DFT results

Au adatom on Au(111), ε$_{biax}$ = +1.5%; r2SCAN+rVV10 (remark: this method missed its lab check on metal adatoms); adsorption energy from the free atom (negative if bound) -3.108 eV
single Mo atom adsorbed on a pseudomorphic Nb bilayer on W(110); PBEsol (remark: the same calculation in r2SCAN+rVV10 missed its lab check on metal adatoms; the added element's arrangement is assumed); adsorption energy from the free atom (negative if bound) -4.852 eV
a single Ru adatom on Co(0001) with Ir in a quarter of its top layer; RPBE (remark: the same calculation in r2SCAN+rVV10 missed its lab check on metal adatoms; the added element's arrangement is assumed); adsorption energy from the free atom (negative if bound) -4.112 eV
a single Ta adatom on Pt(111); RPBE (remark: the same calculation in r2SCAN+rVV10 missed its lab check on metal adatoms); adsorption energy from the free atom (negative if bound) -7.456 eV
a single Mo adatom on Ru(0001) with Bi in a quarter of its top layer; RPBE (remark: the same calculation in r2SCAN+rVV10 missed its lab check on metal adatoms; the adatom is metastable, as it's lower once it enters or rearranges the surface; the clean slab's structure differs between functionals; the added element's arrangement is assumed); adsorption energy from the free atom (negative if bound) -4.284 eV
single ruthenium adatom on bare WC(0001) ending in W; RPBE (remark: the same calculation in r2SCAN+rVV10 missed its lab check on metal adatoms); adsorption energy from the free atom (negative if bound) -5.541 eV
single Mo atom adsorbed on monolayer WS$_{2}$; r2SCAN+rVV10 (remark: this method missed its lab check on metal adatoms; functionals disagree on its spin); adsorption energy from the free atom (negative if bound) -0.809 eV
single Mo adatom on Cu(100) with Ir in a quarter of its top layer; RPBE (remark: the same calculation in r2SCAN+rVV10 missed its lab check on metal adatoms; the adatom is metastable, as it's lower once it enters or rearranges the surface; functionals disagree on its spin; the added element's arrangement is assumed); adsorption energy from the free atom (negative if bound) -3.406 eV
isolated Mn atom adsorbed on the bare Ta termination of θ-TaN(0001); r2SCAN+rVV10 (remark: this method missed its lab check on metal adatoms; the program warned about an electronic state; the slab's magnetism may be an artefact); adsorption energy from the free atom (negative if bound) -3.607 eV
isolated Rh adatom on Mo(110); r2SCAN+rVV10 (remark: this method missed its lab check on metal adatoms); adsorption energy from the free atom (negative if bound) -6.005 eV
isolated Mn adatom on Ag(111); RPBE (remark: the same calculation in r2SCAN+rVV10 missed its lab check on metal adatoms); adsorption energy from the free atom (negative if bound) -1.407 eV
one Si atom adsorbed on bare NiSi(010) (Pnma, b < a and b < c); RPBE (remark: not checked against measurements; the thin slab distorts; the surface is metastable, as it has a lower form); adsorption energy from the free atom (negative if bound) -4.784 eV
adsorbed Ru monomer on C-modified Rh(111) (¼ ML C); PBEsol (remark: the same calculation in r2SCAN+rVV10 missed its lab check on metal adatoms; the adatom is metastable, as it's lower once it enters or rearranges the surface; the added element's arrangement is assumed); adsorption energy from the free atom (negative if bound) -8.290 eV
lone Cu ad-atom directly on TaC(100), with no layer in between; rev-vdW-DF2 (remark: the same calculation in r2SCAN+rVV10 missed its lab check on metal adatoms); adsorption energy from the free atom (negative if bound) -2.308 eV
a single W adatom on diamond(111), with one H on each top C atom; rev-vdW-DF2 (remark: the same calculation in r2SCAN+rVV10 missed its lab check on metal adatoms; a lower site between the capping atoms may have been missed); adsorption energy from the free atom (negative if bound) -0.403 eV
isolated Mo adatom on Zr(0001); RPBE (remark: the same calculation in r2SCAN+rVV10 missed its lab check on metal adatoms; the program warned about an electronic state; functionals disagree on its spin; the slab's magnetism may be an artefact); adsorption energy from the free atom (negative if bound) -3.891 eV
one Ru adatom on F/TiN(111) (θ_F = 1 ML, F on the sites of the next N layer); RPBE (remark: the same calculation in r2SCAN+rVV10 missed its lab check on metal adatoms; an idealized termination); adsorption energy from the free atom (negative if bound) -1.929 eV
isolated Co adatom on Pd(100); RPBE (remark: the same calculation in r2SCAN+rVV10 missed its lab check on metal adatoms; the slab's magnetism may be an artefact); adsorption energy from the free atom (negative if bound) -3.597 eV
a single Pt adatom on bare AlN(10-10); PBEsol (remark: the same calculation in r2SCAN+rVV10 missed its lab check on metal adatoms); adsorption energy from the free atom (negative if bound) -4.469 eV
lone Ru ad-atom directly on InP(110), with no layer in between; r2SCAN+rVV10 (remark: this method missed its lab check on metal adatoms; the adatom is metastable, as it's lower once it enters or rearranges the surface; it lies within the top layers, so is no ordinary adatom); adsorption energy from the free atom (negative if bound) -3.970 eV
a single Mo adatom on Ta(110) with Pd in a quarter of its top layer; PBEsol (remark: the same calculation in r2SCAN+rVV10 missed its lab check on metal adatoms; the added element's arrangement is assumed); adsorption energy from the free atom (negative if bound) -5.541 eV
isolated Ru adatom on Re(0001); RPBE (remark: the same calculation in r2SCAN+rVV10 missed its lab check on metal adatoms); adsorption energy from the free atom (negative if bound) -5.161 eV
isolated copper adatom on the (111) surface of iridium subjected to 1.5% tensile biaxial strain; RPBE (remark: the same calculation in r2SCAN+rVV10 missed its lab check on metal adatoms); adsorption energy from the free atom (negative if bound) -2.796 eV
single Cu adatom on 4H-SiC(0001), with one H on each top Si atom; HSE06+D3(BJ)//r2SCAN+rVV10 (remark: the same calculation in r2SCAN+rVV10 missed its lab check on metal adatoms); adsorption energy from the free atom (negative if bound) -0.460 eV